Calculations on ordered W₀.₅Mo₀.₅Se₂ (space group C2/m, #12) (uniaxial [010] strain of -4.5%) with GFN1-xTB (tight binding) yield a hole conductivity effective mass (directional harmonic mean) of 0.591 m0, an E(ε) − E(0) of 20.96 meV per atom and an axial stress under uniaxial loading (tensile positive) of -8.225 GPa.
With DFT (PBEsol), we obtain for Be₄CdS₅ (space group R3m, #160) a hole conductivity effective mass (directional harmonic mean) of 0.717 m0.
Calculations on Hf₂O₆Ti (space group Immm, #71) with DFT (PBE) (remark: doubtful) yield a hole conductivity effective mass (directional harmonic mean) of 0.676 m0.
With DFT-LDA, we obtain for Br₅ClCs₂Pb₂ (space group Fmm2, #42) (biaxial ε∥ = -1.6%, (010) plane) a hole conductivity effective mass (directional harmonic mean) of 0.217 m0, an E(ε) − E(0) of 2.928 meV per atom and a half-trace of the in-plane stress tensor (compression negative) of -0.847 GPa.
With DFT-LDA, we obtain for α-quartz silica (space group P3₂21, #154) (+1% equibiaxial strain in (0001), other strain components zero) (remark: doubtful) a hole conductivity effective mass (directional harmonic mean) of 3.118 m0.
Calculations on ordered Sn₀.₅Si₀.₅O₂ (space group Ima2, #46) with DFT (r2SCAN) (remark: doubtful) yield a hole conductivity effective mass (directional harmonic mean) of 1.839 m0.
Calculations on cadmium aluminate (space group I4̄, #82) (pressure: 4 GPa) with DFT (PBEsol) (remark: doubtful) yield a hole conductivity effective mass (directional harmonic mean) of 8.531 m0.
Calculations on ordered HfS₀.₂₅Se₁.₇₅ (space group Cm, #8) (biaxial ε∥ = -1.2%, (100) plane) with LAK yield a hole conductivity effective mass (directional harmonic mean) of 0.283 m0.
With DFT (PBE), we obtain for ordered Cd₀.₅Zn₀.₅S (space group R3m, #160) (ε = -2.4% along [0001], all other strain components zero) a hole conductivity effective mass (directional harmonic mean) of 0.351 m0.
Calculations on F₆Sn₂Zn (space group Immm, #71) with DFT (PBE) (remark: doubtful) yield a hole conductivity effective mass (directional harmonic mean) of 3.528 m0.
Calculations on BaO₆PbSn₂ (space group P4/mmm, #123) with DFT (PBEsol) (remark: doubtful) yield a hole conductivity effective mass (directional harmonic mean) of 1.484 m0.
Calculations on HfTiO4 (space group P4/nbm) (-2.4% biaxial strain in the (001) plane) with DFT (PBEsol) (remark: doubtful) yield a hole conductivity effective mass (directional harmonic mean) of 3.196 m0 and an E(ε) − E(0) of 18.32 meV per atom.
With DFT (PBE), we obtain for As₂Ga₃P (space group P3m1, #156) a hole conductivity effective mass (directional harmonic mean) of 0.083 m0, a polycrystalline shear modulus in the Voigt-Reuss-Hill approximation of 42.71 GPa, a Young's modulus (Voigt–Reuss–Hill average) of 105.8 GPa, a single-crystal elastic constant C11 of 131.4 GPa and a single-crystal elastic constant C12 of 39.50 GPa.
With DFT-LDA, we obtain for Li₂NbO₆Ta (space group R3, #146) (biaxial ε∥ = +0.8%, (0001) plane) a hole conductivity effective mass (directional harmonic mean) of 2.172 m0.
Calculations on AlGaIn₂N₄ (space group Cm, #8) (biaxial ε∥ = +1%, (100) plane) with MS2 yield a hole conductivity effective mass (directional harmonic mean) of 0.270 m0, an E(ε) − E(0) of 2.435 meV per atom and a half-trace of the in-plane stress tensor (compression negative) of 3.198 GPa.
With DFT (r2SCAN), we obtain for Ga₃InMg₂O₈ (space group R3̄m, #166) (+1.6% equibiaxial strain in (0001), other strain components zero) (remark: doubtful) a hole conductivity effective mass (directional harmonic mean) of 1.611 m0.
Calculations on MoO₉W₂ (space group Cmmm, #65) (uniaxial [010] strain of -1.5%) with DFT (PBE) (remark: doubtful: the gap is so narrow that the bands may be inverted) yield a hole conductivity effective mass (directional harmonic mean) of 1.952 m0.
With DFT (PBEsol), we obtain for GaAl3O6 (space group R3) (-1.5% biaxial strain in the (11-20) plane) (remark: doubtful) a hole conductivity effective mass (directional harmonic mean) of 1.681 m0.
Calculations on SSeTe₂W₂ (space group P3m1, #156) (pressure: 0.5 GPa) with rev-vdW-DF2 yield a hole conductivity effective mass (directional harmonic mean) of 0.960 m0.
Calculations on a nanosheet of ordered WS₀.₅Se₁.₅ (+3% in-plane uniaxial strain perpendicular to the shortest lattice vector) with DFT (PBEsol) (remark: doubtful) yield a hole conductivity effective mass (directional harmonic mean) of 2.228 m0.
With PBE+D3(BJ), we obtain for indium monosulfide (space group C2/m, #12) (biaxial ε∥ = -1%, (001) plane) a hole conductivity effective mass (directional harmonic mean) of 0.325 m0, an E(ε) − E(0) of 1.169 meV per atom and a half-trace of the in-plane stress tensor (compression negative) of -0.794 GPa.
With DFT (PBE), we obtain for Ba₃Hf₂O₉Zr (space group P3̄m1, #164) a hole conductivity effective mass (directional harmonic mean) of 1.191 m0.
With DFT (r2SCAN), we obtain for CHgSSi (space group P3m1, #156) a hole conductivity effective mass (directional harmonic mean) of 0.286 m0.
With rev-vdW-DF2, we obtain for AlB3N3P (space group Imm2) (at 6 GPa) a hole conductivity effective mass (directional harmonic mean) of 0.561 m0.
Calculations on Pb₄SSe₂Te (space group Pm, #6) with MS2 (remark: doubtful: the gap is so narrow that the bands may be inverted) yield a hole conductivity effective mass (directional harmonic mean) of 0.149 m0.
Calculations on N₂PbTi (space group P4/nmm, #129) with vdW-DF (remark: doubtful: the gap is so narrow that the bands may be inverted) yield a hole conductivity effective mass (directional harmonic mean) of 0.335 m0.
Calculations on scandium niobate (space group Cmmm, #65) (shear strain of +6.75% between the [001] and [100] directions) with DFT (r2SCAN) yield a hole conductivity effective mass (directional harmonic mean) of 2.231 m0.
Calculations on AlInMgO₄ (space group R3m, #160) (shear strain of +4.5% between the [112̄0] and [0001] directions) with DFT (PBE) (remark: doubtful) yield a hole conductivity effective mass (directional harmonic mean) of 2.189 m0.
With DFT (PBE), we obtain for As₂LiO₇Sc (space group C2, #5) (uniaxial [100] strain of +2.4%) a hole conductivity effective mass (directional harmonic mean) of 3.211 m0.
Calculations on Al₂Ga₄InN₈Y (space group Pm, #6) (uniaxial [100] strain of +1.2%) with GLLB-SC yield a hole conductivity effective mass (directional harmonic mean) of 0.900 m0.
Calculations on ordered AlP₀.₇₅As₀.₂₅ (space group Amm2, #38) with GLLB-SC yield a hole conductivity effective mass (directional harmonic mean) of 0.354 m0.
Calculations on ordered Mg₀.₅Zn₀.₅O (space group R3m, #160) (+2.4% equibiaxial strain in (0001), other strain components zero) with r²SCAN+D3(BJ)-ATM (remark: doubtful) yield a hole conductivity effective mass (directional harmonic mean) of 0.784 m0.